Computed values

We ran r2SCAN+U, scaled to measurement on Ca2BiO2(AsO4) (Cmc21) and found that its r²SCAN+U emission energy E_em of Mn²⁺ is 1.92 eV.